Computed values

W(110) (clean surface), bis(diethylamino)silane adsorbed on a full inhibitor layer of aniline (bound by aniline → C6H6N* + ½ H2; 2.7 per nm²), less one molecule per cell,, surface cell area 1.48 nm²; transition-state theory on optB88-vdW//r2SCAN+rVV10 (remark: not checked against measurements; with estimated vibrations); molecular desorption activation energy from the local Arrhenius slope at 250 °C: 2.05 eV; log10(k_des/s⁻¹) for molecular desorption at 150 °C: -3.9; log10(k_des/s⁻¹) for molecular desorption at 250 °C: 0.8; log10(k_des/s⁻¹) for molecular desorption at 350 °C: 3.9
bare TiN(100), MoO2Cl2 adsorbed on a full inhibitor layer of hexafluoroacetylacetone (enol) (bound by Hhfac → C5HO2F6* + ½ H2; 2.8 per nm²), less one molecule per cell,, 1.78 nm² cell; transition-state theory on rev-vdW-DF2//r2SCAN+rVV10 (remark: not checked against measurements; its electronic state is in doubt; with estimated vibrations); molecular desorption activation energy from the local Arrhenius slope at 400 °C: 2.18 eV; log10(k_des/s⁻¹) for molecular desorption at 250 °C: -1.9; log10(k_des/s⁻¹) for molecular desorption at 400 °C: 2.8; log10(k_des/s⁻¹) for molecular desorption at 550 °C: 5.8
amorphous SiO2 with 4.1 OH/nm², bis(1-dimethylamino-2-propoxo)nickel adsorbed on a full inhibitor layer of (dimethylamino)trimethylsilane (bound by SiMe3(NMe2) + H* → SiC3H9* + C2H7N; 2.8 per nm²), less one molecule per cell,, surface cell area 1.45 nm²; transition-state theory on ωB97M-V//r2SCAN+rVV10 (remark: not checked against measurements; one patch of a glass that a learned potential made; the slab has a lower form; with estimated vibrations); molecular desorption activation energy from the local Arrhenius slope at 250 °C: 0.94 eV; log10(k_des/s⁻¹) for molecular desorption at 150 °C: 7.7; log10(k_des/s⁻¹) for molecular desorption at 250 °C: 9.9; log10(k_des/s⁻¹) for molecular desorption at 350 °C: 11.3
bare Ru(0001), bis(ethylcyclopentadienyl)ruthenium adsorbed on a full inhibitor layer of phenylphosphonic acid (bound by PhPO3H2 → PC6H6O3* + ½ H2; 1.9 per nm²), 1.57 nm² cell; transition-state theory on rev-vdW-DF2//r2SCAN+rVV10 (remark: not checked against measurements; with estimated vibrations); molecular desorption activation energy from the local Arrhenius slope at 250 °C: 0.92 eV; log10(k_des/s⁻¹) for molecular desorption at 150 °C: 7.2; log10(k_des/s⁻¹) for molecular desorption at 250 °C: 9.4; log10(k_des/s⁻¹) for molecular desorption at 350 °C: 10.8
non-crystalline Si3N4 with areal densities of 4.3 F and 4.3 NH per square nanometre, tetrakis(tert-butoxo)hafnium adsorbed, surface cell area 1.16 nm²; transition-state theory on HSE06-D3(BJ)//r2SCAN+rVV10 (remark: not checked against measurements; crowded by its periodic images; one patch of a glass that a learned potential made; the slab has a lower form); molecular desorption activation energy from the local Arrhenius slope at 250 °C: 1.27 eV; log10(k_des/s⁻¹) for molecular desorption at 150 °C: 5.4; log10(k_des/s⁻¹) for molecular desorption at 250 °C: 8.4; log10(k_des/s⁻¹) for molecular desorption at 350 °C: 10.3; log10(k_des/s⁻¹) for molecular desorption at 450 °C: 11.7
bare amorphous HfO2, MoO2Cl2 adsorbed on a full inhibitor layer of aniline (bound by aniline → C6H6N* + H*; 1.7 per nm²), 1.19 nm² cell; transition-state theory on HSE06-D3(BJ)//r2SCAN+rVV10 (remark: not checked against measurements; one patch of a glass that a learned potential made; with estimated vibrations); molecular desorption activation energy from the local Arrhenius slope at 400 °C: 1.69 eV; log10(k_des/s⁻¹) for molecular desorption at 250 °C: 0.7; log10(k_des/s⁻¹) for molecular desorption at 400 °C: 4.4; log10(k_des/s⁻¹) for molecular desorption at 550 °C: 6.7
bare Cu(111), bis(acetylacetonato)dicarbonylruthenium adsorbed on a full inhibitor layer of butanethiol (bound by BuSH → C4H9S* + ½ H2; 6.1 per nm²), less one molecule per cell,, 1.48 nm² cell; transition-state theory on optB88-vdW//r2SCAN+rVV10 (remark: not checked against measurements; with estimated vibrations); molecular desorption activation energy from the local Arrhenius slope at 250 °C: 1.10 eV; log10(k_des/s⁻¹) for molecular desorption at 150 °C: 5.6; log10(k_des/s⁻¹) for molecular desorption at 250 °C: 8.1; log10(k_des/s⁻¹) for molecular desorption at 350 °C: 9.8
wurtzite-structure (B4) CoO(0001) with 5.7 bridging OH per nm², standing in for the native oxide of cobalt, tetrakis(dimethylamido)hafnium adsorbed on a full inhibitor layer of bis(dimethylamino)dimethylsilane (bound by SiMe2(NMe2)2 + H* → SiC4H12N* + C2H7N; 2.8 per nm²), less one molecule per cell,, surface cell area 1.40 nm²; transition-state theory on HSE06-D3(BJ)//r2SCAN+rVV10 (remark: not checked against measurements; with estimated vibrations); molecular desorption activation energy from the local Arrhenius slope at 250 °C: 0.74 eV; log10(k_des/s⁻¹) for molecular desorption at 150 °C: 10.3; log10(k_des/s⁻¹) for molecular desorption at 250 °C: 12.0